Calculated properties

Compound, Space group, Case, Functional, Remark, Result
triclinic Ga2CrS4, "P-1, triclinic", T/K = 600, r²SCAN+rVV10, -, median mean free path (MFP) of heat-conducting phonons 17 nm; median vg (heat carriers) 2.5 km/s; median relaxation time of heat-carrying phonons 6.0 ps
Ag3Co(CN)6, P-31m, -, r2SCAN meta-GGA, -, vibrational free energy F_vib at T = 50 K 97 meV per atom; vibrational free energy F_vib at T = 100 K 93 meV per atom; vibrational free energy F_vib at T = 200 K 78 meV per atom; vibrational free energy F_vib at T = 298 K 55 meV per atom; vibrational free energy F_vib at T = 600 K -48 meV per atom; vibrational free energy F_vib at T = 1000 K -235 meV per atom
cubic PtGeTe, "P213, cubic", -, r2SCAN meta-GGA, without LO-TO splitting, ω_max(Γ) 219 cm-1
hexagonal CdTe, "P6422, hexagonal", CB electrons, r²SCAN+SOC, "The undoped crystal's own electrons and holes change the coefficient by 10 μV/K or more up to 10¹⁸ per cm³ at 900 K, and the second set's often at heavier doping and lower temperature too. Those values hang on the gap, and on giving electrons and holes the same relaxation time. r2SCAN usually makes a gap too narrow. HSE06 gives these bands a gap of 0.81 eV", peak τ-scaled power factor σS²/τ at 300 K 1.0 ×10¹⁰ W/(m K² s); peak τ-scaled power factor σS²/τ at 600 K 2.8 ×10¹⁰ W/(m K² s); peak τ-scaled power factor σS²/τ at 900 K 6.2 ×10¹⁰ W/(m K² s)